First-principles data

r2SCAN+rVV10 predicts that a surface Ru atom (bonded to 6 Al and 4 Ru, and to C and Si of the adsorbate; 0.2 Å above the adsorbate-free surface's top heavy atom) beside reacted SiMe3Cl (split into C2H6Si (on Ru), CH3 (on Ru) and Cl (on Al and Ru)) on clean RuAl(110) (areal coverage of 1.00 per square nanometer) (remark: other products may be lower) has a shortest Ru-Al bond distance of 2.60 Å, a longest Ru–Al bond of 2.79 Å, a min. Ru-Ru bond distance of 2.81 Å, a longest Ru–Ru bond of 3.14 Å, a bond length between surface Ru and adsorbate C of 2.20 Å and a bond length between surface Ru and adsorbate Si of 2.37 Å.